CdHgZn3S5 in R3m, (11-20) face, 7.8 Å thick; r²SCAN (remark: doubtful: it includes the strain energy of another functional's geometry); surface formation energy: 0.37 J m⁻²